| formula | space group | system | functional | remark | result |
|---|---|---|---|---|---|
| SrAg2SbAs | #129 | (100)-oriented surface, film 6.9 angstroms in thickness | PBEsol | doubtful | density of states within about 0.2 eV of the Fermi level 0.523 states/eV per atom |
| MoNi2Cu | #123 | - | r2SCAN | - | density of states within about 0.2 eV of the Fermi level 0.706 states/eV per atom; mean Fermi velocity 3.797 10⁵ m/s |
| W2B3 | #44 | (100)-oriented surface, film 12.1 angstroms in thickness | r2SCAN | - | density of states within about 0.2 eV of the Fermi level 0.242 states/eV per atom |
| Hf2ZrTiN4 | R-3m | (11-20) surface, 6.3 Å film | PBEsol | doubtful | density of states within about 0.2 eV of the Fermi level 0.477 states/eV per atom |
| TaB2 | I41/amd | (100) surface, 6.4 Å film | r2SCAN | - | density of states within about 0.2 eV of the Fermi level 0.172 states/eV per atom |
| Y3NbRu4 | P4/mmm | - | HISS | - | density of states within about 0.2 eV of the Fermi level 0.292 states/eV per atom |
| TiAl2 | #59 | (100)-oriented surface, film 6.2 angstroms in thickness | LDA | - | density of states within about 0.2 eV of the Fermi level 0.855 states/eV per atom |
| Zr2Ru3PdSi3 | #38 | (110)-oriented surface, film 3.5 angstroms in thickness | r²SCAN+SOC | doubtful | density of states within about 0.2 eV of the Fermi level 0.649 states/eV per atom |